{"formula": "Ca9Sn3O2", "sg": "P-3m1", "case": "(10-10) facet, outermost layer a half layer of Ca, subsurface CaSnO, 2 Ca and CaSn", "xc": "DFT-r2SCAN", "calculated Eg,surf [eV]": 0.16}
{"formula": "Rb2KFeF6", "sg": "Fm-3m", "case": "(100) surface, ending in half a plane of Rb over F", "xc": "r²SCAN+U", "local magnetic moment of the topmost Fe atoms [μB]": 4.06}
{"formula": "Cu2CdGeTeSe3", "sg": "Cm", "case": "N_Se, Wyckoff site 2a, x = 0.89, y = 0, z = 0.75", "xc": "r²SCAN+rVV10 with HSE06 band edges", "(0/-1) thermodynamic transition level above the valence band edge [eV]": 0.04, "(0/-1) thermodynamic transition level below the conduction band edge [eV]": 0.76}
{"formula": "YCuW2O8", "sg": "P-1", "case": "Co_Cu", "xc": "r²SCAN with HSE06 band edges", "remark": "further charges may be stable", "N_unpaired (q = +1)": 3, "N_unpaired (q = 0)": 2}
{"formula": "Bi7Ta3O18", "sg": "P1", "case": "interstitial Ta, in the growth that favours it most", "xc": "r²SCAN with HSE06 band edges", "remark": "further charges may be stable", "defect formation energy ΔHD,q (q = +5, EF = EV) [eV]": -7.39, "defect formation energy ΔHD,q (q = +3, EF = EV) [eV]": -1.68, "defect formation energy ΔHD,q (q = +2, EF = EV) [eV]": 1.27, "defect formation energy ΔHD,q (q = +1, EF = EV) [eV]": 4.15}
{"formula": "HgZn3Te4", "sg": "Pmn2_1", "case": "N_Te, Wyckoff 4b, (x, y, z) = (0.24, 0.66, 0.36)", "xc": "r²SCAN+rVV10 with HSE06 band edges", "(0/-1) thermodynamic transition level above the valence band edge [eV]": 0.05, "(0/-1) thermodynamic transition level below the conduction band edge [eV]": 1.59}
{"formula": "alpha-Al2O3", "sg": "R-3c", "case": "nearest-neighbor F_O–La_Al pair", "xc": "PBE0", "(+2/+1) thermodynamic transition level above the valence band edge [eV]": 0.87, "(+1/-1) thermodynamic transition level above the valence band edge [eV]": 7.34}
{"formula": "Ca6Ag3Ge5", "sg": "Cm", "case": "(010) facet, outermost layer Ca6Ag3Ge5, subsurface Ca6Ag3Ge5", "xc": "DFT-r2SCAN", "azimuthally averaged tensile surface stress [N/m]": 0.3}
{"formula": "CuMg2InS4", "sg": "I-42m", "case": "interstitial H", "xc": "DFT-HSE06", "(+1/-1) thermodynamic transition level above the valence band edge [eV]": 1.68, "(+1/-1) thermodynamic transition level below the conduction band edge [eV]": 0.73}
{"formula": "CdZnTe2", "sg": "R3m", "case": "H_i, optimal growth conditions for forming the defect", "xc": "r²SCAN+rVV10 with HSE06 band edges", "defect formation energy with EF halfway between the VBM and CBM [eV]": 2.07}
{"formula": "wurtzite AlSb", "case": "N_Sb", "xc": "r²SCAN+rVV10 with HSE06 band edges", "(0/-1) thermodynamic transition level above the valence band edge [eV]": 1.26, "(0/-1) thermodynamic transition level below the conduction band edge [eV]": 0.38, "(-1/-2) thermodynamic transition level above the valence band edge [eV]": 1.58, "(-1/-2) thermodynamic transition level below the conduction band edge [eV]": 0.06}
{"formula": "BiOS", "sg": "I4/mmm", "case": "(112) facet, outermost layer Bi, subsurface S, from the bulk band edges", "xc": "r²SCAN+rVV10", "electron affinity (EA) [eV]": 3.98}